Calculated properties

ωB97M-V/SMD//B3LYP-D4 gives aqueous-phase OH⁻ attack cleaving the Ge–N linkage of the Ge(OH)3-NH2 cluster representing an oxidized germanium nitride surface (3 further explicit waters, etchant at 1 mol/L, associative path) (remark: this method missed its lab check; the change with temperature is unreliable) a ΔG‡ at 80 °C (maximum rise in G from the reactants or any prior minimum) of 39.7 kJ mol⁻¹ and a log10 of the pseudo-first-order Eyring rate constant per bond in s⁻¹ at 80 °C and 1 mol/L etchant of 7.0. ωB97M-V/SMD//B3LYP-D4 gives Ge–Sn oxidation by H2O2(aq) in GeSn modeled as the GeF3-SnH3 cluster (3 further explicit waters, etchant at 1 mol/L, multistep oxidation) (remark: this method missed its lab check; the change with temperature is unreliable) an activation free energy at 80 °C (largest rise from the reactants or any earlier minimum, on or off the pathway) of 105.2 kJ mol⁻¹ and a log10 of the pseudo-first-order Eyring rate constant per bond in s⁻¹ at 80 °C and 1 mol/L etchant of -2.7. ωB97M-V/SMD//B3LYP-D4 gives water-induced Ti–O bond scission in aqueous TiF3-OTi(OH)3 (a molecular model of TiO2) (3 further explicit waters, in pure water, hydrolysis) (remark: this method missed its lab check; the change with temperature is unreliable; the metal has fewer neighbors than in many solids, so may react far more easily than its film; the metal may hold too few waters; ωB97M-V's barriers on metals are below measured ones; forms with a further bridge, which can be much lower, were left out) a ΔG‡ at 80 °C (maximum rise in G from the reactants or any prior minimum) of 59.3 kJ mol⁻¹, a decadic logarithm of the Eyring–Polanyi rate per bond in s⁻¹ at 80 °C in neat water of 4.1, a ΔG‡ at 160 °C (maximum rise in G from the reactants or any prior minimum) of 61.2 kJ mol⁻¹ and a decadic logarithm of the Eyring–Polanyi rate per bond in s⁻¹ at 160 °C in neat water of 5.6. ωB97M-V/SMD//B3LYP-D4 predicts that the aqueous cleavage of the Si-O bond of Si(OSi(OH)3)2F-OSi(OH)3 (a cluster model of SiO2) by H3PO4 (3 further explicit waters, etchant at 1 mol/L, associative path) (remark: this method missed its lab check; the change with temperature is unreliable) has a ΔG‡ at 80 °C (maximum rise in G from the reactants or any prior minimum) of 86.9 kJ mol⁻¹, a log10 of the pseudo-first-order Eyring rate constant per bond in s⁻¹ at 80 °C and 1 mol/L etchant of 0.0, a ΔG‡ at 160 °C (maximum rise in G from the reactants or any prior minimum) of 107.5 kJ mol⁻¹ and a log10 of the pseudo-first-order Eyring rate constant per bond in s⁻¹ at 160 °C and 1 mol/L etchant of 0.0. ωB97M-V/SMD//B3LYP-D4 predicts that Si-O bond breaking by F⁻(aq) in a cluster model of hydrogen silsesquioxane (SiH(OH)2-OSiH3) (3 further explicit waters, etchant at 1 mol/L, associative path) (remark: this method missed its lab check; the change with temperature is unreliable) has a ΔG‡ at 80 °C (maximum rise in G from the reactants or any prior minimum) of 65.3 kJ mol⁻¹ and a log10 of the pseudo-first-order Eyring rate constant per bond in s⁻¹ at 80 °C and 1 mol/L etchant of 3.2. ωB97M-V/SMD//B3LYP-D4 predicts that the aqueous cleavage of the Si-Ge bond of Si(GeH3)2(OH)-GeH3 (a cluster model of SiGe) by HF (3 further explicit waters, etchant at 1 mol/L, associative path) (remark: this method missed its lab check; the change with temperature is unreliable; ωB97M-V's barriers for Ge and SiGe are far above those from measured etch rates) has a ΔG‡ at 80 °C (maximum rise in G from the reactants or any prior minimum) of 82.0 kJ mol⁻¹ and a log10 of the pseudo-first-order Eyring rate constant per bond in s⁻¹ at 80 °C and 1 mol/L etchant of 0.7. ωB97M-V/SMD//B3LYP-D4 gives the aqueous cleavage of the Si-Si bond of Si(SiH3)2F-SiH3 (a cluster model of silicon) by HF2⁻ (3 further explicit waters, etchant at 1 mol/L, associative path) (remark: this method missed its lab check; the change with temperature is unreliable; B3LYP-D4 and ωB97M-V disagree, so the saddle may be misplaced) a ΔG‡ at 80 °C (maximum rise in G from the reactants or any prior minimum) of 83.4 kJ mol⁻¹ and a log10 of the pseudo-first-order Eyring rate constant per bond in s⁻¹ at 80 °C and 1 mol/L etchant of 0.5. ωB97M-V/SMD//B3LYP-D4 gives the aqueous cleavage of the Si-Si bond of Si(SiH3)2(OH)-SiH3 (a cluster model of silicon) by HF (no further explicit waters, etchant at 1 mol/L, direct path with no adduct) (remark: this method missed its lab check; the change with temperature is unreliable) a ΔG‡ at 80 °C (maximum rise in G from the reactants or any prior minimum) of 166.9 kJ mol⁻¹ and a log10 of the pseudo-first-order Eyring rate constant per bond in s⁻¹ at 80 °C and 1 mol/L etchant of -11.8. ωB97M-V/SMD//B3LYP-D4 gives the scission of the germanium–oxygen bond in Ge(OH)3-OSi(OH)3 (a molecular model for the oxide of SiGe) by H3PO4 in water (3 further explicit waters, etchant at 1 mol/L, associative path) (remark: this method missed its lab check; the change with temperature is unreliable) a ΔG‡ at 80 °C (maximum rise in G from the reactants or any prior minimum) of 54.6 kJ mol⁻¹, a log10 of the pseudo-first-order Eyring rate constant per bond in s⁻¹ at 80 °C and 1 mol/L etchant of 4.8, a ΔG‡ at 160 °C (maximum rise in G from the reactants or any prior minimum) of 74.4 kJ mol⁻¹ and a log10 of the pseudo-first-order Eyring rate constant per bond in s⁻¹ at 160 °C and 1 mol/L etchant of 4.0. ωB97M-V/SMD//B3LYP-D4 predicts that the oxidative attack of aqueous peroxyacetic acid on the Ge–Si bond of the Ge(OSiH3)2(SiH3)-SiH3 cluster used to model SiGe below its native oxide (3 further explicit waters, etchant at 1 mol/L, multistep oxidation) (remark: this method missed its lab check; the change with temperature is unreliable; ωB97M-V's barriers for Ge and SiGe are far above those from measured etch rates) has a ΔG‡ at 80 °C (maximum rise in G from the reactants or any prior minimum) of 94.1 kJ mol⁻¹ and a log10 of the pseudo-first-order Eyring rate constant per bond in s⁻¹ at 80 °C and 1 mol/L etchant of -1.0. ωB97M-V/SMD//B3LYP-D4 gives the aqueous cleavage of the Si-O bond of Si(OSiH3)F2-OSiH3 (a cluster model of SiO2) by water (helped by H3PO4) (3 further explicit waters, etchant at 1 mol/L, associative path) (remark: this method missed its lab check; the change with temperature is unreliable) a ΔG‡ at 80 °C (maximum rise in G from the reactants or any prior minimum) of 69.1 kJ mol⁻¹, a log10 of the pseudo-first-order Eyring rate constant per bond in s⁻¹ at 80 °C and 1 mol/L etchant of 2.7, a ΔG‡ at 160 °C (maximum rise in G from the reactants or any prior minimum) of 86.6 kJ mol⁻¹ and a log10 of the pseudo-first-order Eyring rate constant per bond in s⁻¹ at 160 °C and 1 mol/L etchant of 2.5. ωB97M-V/SMD//B3LYP-D4 gives the OH⁻-induced splitting of the Si–N bond of the water-solvated silicon nitride cluster Si(OH)3-NHSiH3 (3 further explicit waters, etchant at 1 mol/L, associative path) (remark: this method missed its lab check; the change with temperature is unreliable; ωB97M-V's Si-N barriers are far below those from measured etch rates) a ΔG‡ at 80 °C (maximum rise in G from the reactants or any prior minimum) of 58.8 kJ mol⁻¹ and a log10 of the pseudo-first-order Eyring rate constant per bond in s⁻¹ at 80 °C and 1 mol/L etchant of 4.2. ωB97M-V/SMD//B3LYP-D4 gives the aqueous cleavage of the Si-O bond of SiH3-OSiH3 (a cluster model of hydrogen silsesquioxane) by water (helped by H3PO4) (3 further explicit waters, etchant at 1 mol/L, direct path with no adduct) (remark: this method missed its lab check; the change with temperature is unreliable) a ΔG‡ at 80 °C (maximum rise in G from the reactants or any prior minimum) of 87.0 kJ mol⁻¹, a log10 of the pseudo-first-order Eyring rate constant per bond in s⁻¹ at 80 °C and 1 mol/L etchant of 0.0, a ΔG‡ at 160 °C (maximum rise in G from the reactants or any prior minimum) of 101.6 kJ mol⁻¹ and a log10 of the pseudo-first-order Eyring rate constant per bond in s⁻¹ at 160 °C and 1 mol/L etchant of 0.7. ωB97M-V/SMD//B3LYP-D4 predicts that Si–O bond cleavage in the aluminum silicate cluster model Si(OH)3–OAl(OH)2(H2O) by F⁻ in aqueous solution (3 further explicit waters, etchant at 1 mol/L, associative path) (remark: this method missed its lab check; the change with temperature is unreliable; the metal has fewer neighbors than in many solids, so may react far more easily than its film; the metal may hold too few waters; forms with a further bridge, which can be much lower, were left out) has a ΔG‡ at 80 °C (maximum rise in G from the reactants or any prior minimum) of 63.5 kJ mol⁻¹ and a log10 of the pseudo-first-order Eyring rate constant per bond in s⁻¹ at 80 °C and 1 mol/L etchant of 3.5. ωB97M-V/SMD//B3LYP-D4 predicts that Ge-O bond rupture in the SiGe-oxide model cluster Ge(OH)3-OSiH3 by the Cl⁻ anion in aqueous media (3 further explicit waters, etchant at 1 mol/L, associative path) (remark: this method missed its lab check; the change with temperature is unreliable) has a ΔG‡ at 80 °C (maximum rise in G from the reactants or any prior minimum) of 91.3 kJ mol⁻¹ and a log10 of the pseudo-first-order Eyring rate constant per bond in s⁻¹ at 80 °C and 1 mol/L etchant of -0.6. ωB97M-V/SMD//B3LYP-D4 predicts that the aqueous oxidation of the Si-Si bond of SiH3-SiH3 (a cluster model of silicon) by H2O2 with H3O⁺ (3 further explicit waters, etchant at 1 mol/L, its parts already together, one-step oxidation) (remark: this method missed its lab check; the change with temperature is unreliable) has a ΔG‡ at 80 °C (maximum rise in G from the reactants or any prior minimum) of 142.6 kJ mol⁻¹ and a log10 of the reaction rate per bond in 1/s from the Eyring equation at 80 °C with the preassociated etchant complex at 1 M of -8.2. ωB97M-V/SMD//B3LYP-D4 predicts that the cleavage of the Ti-N bond by aqueous F⁻ in the Ti(OH)3-NH2 cluster model of an oxidized Ti nitride surface (3 further explicit waters, etchant at 1 mol/L, a path on which the metal first binds the new group) (remark: this method missed its lab check; the change with temperature is unreliable; the metal has fewer neighbors than in many solids, so may react far more easily than its film; the metal may hold too few waters; ωB97M-V's barriers on metals are below measured ones) has a ΔG‡ at 80 °C (maximum rise in G from the reactants or any prior minimum) of 27.4 kJ mol⁻¹ and a log10 of the pseudo-first-order Eyring rate constant per bond in s⁻¹ at 80 °C and 1 mol/L etchant of 8.8. ωB97M-V/SMD//B3LYP-D4 predicts that B–O bond scission via acidic hydrolysis with H3O⁺(aq) in the B(OH)2–OSi(OH)3 cluster model of borosilicate glass (1 further explicit water, etchant at 1 mol/L, associative path) (remark: this method missed its lab check; the change with temperature is unreliable; with so few waters the separated reactants lie too high, so the etchant seems too reactive) has a ΔG‡ at 80 °C (maximum rise in G from the reactants or any prior minimum) of 82.8 kJ mol⁻¹, a log10 of the pseudo-first-order Eyring rate constant per bond in s⁻¹ at 80 °C and 1 mol/L etchant of 0.6, a ΔG‡ at 160 °C (maximum rise in G from the reactants or any prior minimum) of 96.1 kJ mol⁻¹ and a log10 of the pseudo-first-order Eyring rate constant per bond in s⁻¹ at 160 °C and 1 mol/L etchant of 1.4. ωB97M-V/SMD//B3LYP-D4 gives the aqueous cleavage of the Ga-N bond of [Ga(OH)3-NH2]⁻ (a cluster model of GaN in an alkali) by F⁻ (3 further explicit waters, etchant at 1 mol/L, a path on which the metal first binds the new group) (remark: this method missed its lab check; the change with temperature is unreliable; continuum solvation is poor at so high a charge; the metal has fewer neighbors than in many solids, so may react far more easily than its film; the metal may hold too few waters; ωB97M-V's barriers on metals are below measured ones) a ΔG‡ at 80 °C (maximum rise in G from the reactants or any prior minimum) of 59.9 kJ mol⁻¹ and a log10 of the pseudo-first-order Eyring rate constant per bond in s⁻¹ at 80 °C and 1 mol/L etchant of 4.0. ωB97M-V/SMD//B3LYP-D4 gives the aqueous cleavage of the Si-O bond of Si(OH)3-OSiH3 (a cluster model of SiO2) by OH⁻ (3 further explicit waters, etchant at 1 mol/L, associative path) (remark: this method missed its lab check; the change with temperature is unreliable) a ΔG‡ at 80 °C (maximum rise in G from the reactants or any prior minimum) of 56.6 kJ mol⁻¹ and a log10 of the pseudo-first-order Eyring rate constant per bond in s⁻¹ at 80 °C and 1 mol/L etchant of 4.5. ωB97M-V/SMD//B3LYP-D4 gives the H2PO4⁻-induced splitting of the Si–N bond of the water-solvated silicon nitride cluster Si(OH)3-NH2 (3 further explicit waters, etchant at 1 mol/L, associative path) (remark: this method missed its lab check; the change with temperature is unreliable; ωB97M-V's Si-N barriers are far below those from measured etch rates) a ΔG‡ at 80 °C (maximum rise in G from the reactants or any prior minimum) of 33.2 kJ mol⁻¹, a log10 of the pseudo-first-order Eyring rate constant per bond in s⁻¹ at 80 °C and 1 mol/L etchant of 8.0, a ΔG‡ at 160 °C (maximum rise in G from the reactants or any prior minimum) of 49.7 kJ mol⁻¹ and a log10 of the pseudo-first-order Eyring rate constant per bond in s⁻¹ at 160 °C and 1 mol/L etchant of 7.0. ωB97M-V/SMD//B3LYP-D4 predicts that the aqueous cleavage of the Ge-O bond of Ge(OH)3-OSi(OH)3 (a cluster model of SiGe's oxide) by F⁻ (3 further explicit waters, etchant at 1 mol/L, associative path) (remark: this method missed its lab check; the change with temperature is unreliable) has a ΔG‡ at 80 °C (maximum rise in G from the reactants or any prior minimum) of 65.5 kJ mol⁻¹ and a log10 of the pseudo-first-order Eyring rate constant per bond in s⁻¹ at 80 °C and 1 mol/L etchant of 3.2. ωB97M-V/SMD//B3LYP-D4 gives the aqueous-phase peroxyacetic acid oxidation of the Si-H bond in a Si(SiH3)(SnH3)(OH)-H cluster representing SiGeSn (3 further explicit waters, etchant at 1 mol/L, multistep oxidation) (remark: this method missed its lab check; the change with temperature is unreliable) a ΔG‡ at 80 °C (maximum rise in G from the reactants or any prior minimum) of 126.6 kJ mol⁻¹ and a log10 of the pseudo-first-order Eyring rate constant per bond in s⁻¹ at 80 °C and 1 mol/L etchant of -5.9. ωB97M-V/SMD//B3LYP-D4 gives the aqueous cleavage of the Si-O bond of Si(OH)3-OTi(OH)3 (a cluster model of a silicate of Ti) by F⁻ (3 further explicit waters, etchant at 1 mol/L, associative path) (remark: this method missed its lab check; the change with temperature is unreliable; the metal has fewer neighbors than in many solids, so may react far more easily than its film; the metal may hold too few waters; forms with a further bridge, which can be much lower, were left out) a ΔG‡ at 80 °C (maximum rise in G from the reactants or any prior minimum) of 51.4 kJ mol⁻¹ and a log10 of the pseudo-first-order Eyring rate constant per bond in s⁻¹ at 80 °C and 1 mol/L etchant of 5.3.